First-principles data

According to r2SCAN-L, Ge substituting for In in Y4InS2 in P21/m (1 in 4) (remark: doubtful: it includes the strain energy of another functional's geometry) has a substitution energy of -0.56 eV.
At the DFT (r2SCAN) level, a Cd substitutional on Al (Cd_Al) (site 2 of 2) in HgAl2Te4 in I-4, no. 82 (sublattice concentration 1/10) shows a lattice constant a of 6.198 Å, a lattice constant c of 12.03 Å, a mean distance from the doped site to its 4 nearest neighbours of 2.829 Å and a change in volume per atom of 0.056 %.
At the vdW-DF2 level, Zr3Fe in Cmcm, no. 63 shows a density of states within about 0.4 eV of the Fermi level of 1.281 states/eV per atom.
According to HISS, the (100) surface of MnPdNiGa in I-4m2 (9.5 Å film) has a density of states within about 0.2 eV of the Fermi level of 0.316 states/eV per atom, a spin polarisation near the Fermi level of -4.00 % and a largest spin moment on one atom of 4.612 μB.
According to BLYP, ordered PtGe0.5Sn0.5 in Pmmn, no. 59 (remark: doubtful: it includes the strain energy of another functional's geometry) has a formation energy of -0.37 eV/atom.
According to PET-MAD-S 1.6 (machine-learned potential), a (0001)-oriented ScIr2Ga4 surface in R-3m, no. 166 (d_slab = 6.9 Å) has a surface energy of 1.53 J/m2.
At the DFT (r2SCAN) level, a (010)-oriented Pd5NiGeSi2 surface in Amm2, no. 38 (d_slab = 11.3 Å) shows a mean distance to the nearest neighbour of 2.371 Å, a distance between the film's outermost nuclei of 9.607 Å and a shortest distance between two atoms of 2.280 Å.
At the r2SCAN+rVV10 level, the (001) surface of CoVO4 in C2/m (5.9 Å film) shows a work function of 6.00 eV.
According to WC, Sc4Rh2CuZn in R-3m, no. 166 has a computed band gap of 0.00 eV.
According to DFT (r2SCAN), a (10-10)-oriented BaMnP2Se8 surface in P-3, no. 147 (d_slab = 10.5 Å) has a mean distance to the nearest neighbour of 2.330 Å, a distance between the film's outermost nuclei of 10.02 Å and a shortest distance between two atoms of 2.134 Å.
According to SOGGA, Sr2SbBr in I4_1/amd, no. 141 has a hole mass (harmonic mean over directions) of 0.309 m_e, a shear modulus (Hill average) of 17.81 GPa, a Young's modulus (Hill average) of 44.17 GPa, an elastic constant C11 of 82.61 GPa, an elastic constant C12 of 9.13 GPa and an elastic constant C13 of 8.94 GPa.
At the r2SCAN+rVV10 level, the (100) surface of MgYAl4 in Immm (6.7 Å film) shows a work function of 4.20 eV.
At the DFT (r2SCAN) level, a neutral Ge-on-C antisite defect (Ge_C) (site 2 of 2) in Ge3Si2C3 in Fmm2, no. 42 (40-atom supercell, elemental reference states) shows a formation energy of 0.45 eV.
At the PBE0 level, a N substitutional on O (N_O) (site 2 of 8) in Ta2NbSbO10 in Cm, no. 8 (doped with 5% nitrogen) shows a computed widest gap near the Fermi level of 3.120 eV, a computed gap between filled and empty levels of 3.120 eV, a net spin moment of the cell of 1 μB and a largest spin moment on one atom of 0.573 μB.
At the HSE12s level, Ta10W8CoRu in I4/mmm, no. 139 (remark: doubtful: it includes the strain energy of another functional's geometry) shows an energy of mixing from Ta5W4Ru and Ta5W4Co in the P4/mmm structure of 10.34 meV/atom.
At the DFT (PBEsol) level, a neutral Cl vacancy in a sheet of PdCl2 (36-atom cell, Pd-rich) shows a formation energy of 1.52 eV.
At the r2SCAN+D3(BJ) level, a neutral Cs vacancy (V_Cs) (next to 3 Br and 3 Cl) in Cs3ClBr2 in P-3m1, no. 164 (24-atom supercell, elemental reference states) shows a formation energy of 5.61 eV.
At the hybrid DFT (HSE06) level, P substituting for Pt in PtTe in R-3m (1 in 14) (remark: doubtful: it includes the strain energy of another functional's geometry) shows a substitution energy of 1.72 eV.
At the DFT (PBEsol) level, a neutral Zn-on-Cd antisite defect (Zn_Cd) (site 1 of 5) in ordered Mg0.25Cd0.625Zn0.125S in Cm, no. 8 (32-atom supercell, elemental reference states) (remark: doubtful: it relaxed to a cell whose proportions differ from the given one's by over 8%) shows a formation energy of -0.24 eV.
According to DFT (PBEsol), a neutral native Tl interstitial (Tl_i) in Cs4TlCl5 in I4, no. 79 (40 atoms per supercell) has a computed widest gap near the Fermi level of 2.250 eV and a computed gap between filled and empty levels of 0.569 eV.
At the PBEsol+DMFT level, a Si substitutional on C (Si_C) in YMn2Al2C in P4/mmm, no. 123 (sublattice concentration 1/4) shows a largest lasting moment of a d shell in the paramagnet of 1.636 μB and a largest instantaneous moment of a d shell of 2.423 μB.
According to HISS, a (110)-oriented Mg2Si3O8 surface in C2/m, no. 12 (d_slab = 9.4 Å) has an electron affinity of 2.06 eV.
At the DFT (r2SCAN) level, Ti3WNi2 in P4/mmm, no. 123 shows a volume of 14.3 Å³/atom.
At the TASK level, Li2BeSiTe4 in I-4 shows a computed widest gap near the Fermi level of 2.448 eV and a computed gap between filled and empty levels of 2.448 eV.
At the PET-OMat-S (machine-learned potential) level, MgCd2Y3PtCu2 in Amm2, no. 38 shows a volume of 21.6 Å³/atom.
At the hybrid DFT (HSE06) level, a (110) thin film of NbRh2Al (slab thickness of about 8 Å) shows a density of states within about 0.2 eV of the Fermi level of 0.640 states/eV per atom.
According to DFT (r2SCAN), HgZn5Se3Te3 in Cm has a lattice constant a of 15.62 Å, a lattice constant b of 4.213 Å and a lattice constant c of 10.10 Å.
At the hybrid DFT (HSE06) level, Sr4Pt2Cd6Al5Ga3 in Fmm2 shows a density of states within about 0.4 eV of the Fermi level of 0.361 states/eV per atom.
At the rev-vdW-DF2 level, a C substitutional on N (C_N) (site 2 of 8) in ordered Ga0.75Al0.25BN2 in Pm, no. 6 (doped with 6.25% carbon) (remark: doubtful: the moment doesn't fit the electron count, so bands are partly filled on this k-mesh) shows a net spin moment of the cell of 0.502 μB and a largest spin moment on one atom of 0.168 μB.
According to DFT (r2SCAN), HfAu5Zn4 in P4/mmm, no. 123 has a lattice constant a of 3.129 Å, a lattice constant c of 16.67 Å, a density of 14.49 g/cm³, a mean distance to the nearest neighbour of 2.753 Å and a shortest distance between two atoms of 2.731 Å.
According to DFT (PBEsol), Zn4NiP7 in P1, no. 1 (middle impurity pair) (remark: doubtful: the reference from which the result counts may be unsound) has an interaction energy of the pair (negative for attraction) of -0.727 eV.
According to DFT (PBEsol), TaW5Mo6 in Immm, no. 71 has a lowest optical phonon at the zone centre (negative if imaginary) of 118.2 cm⁻¹.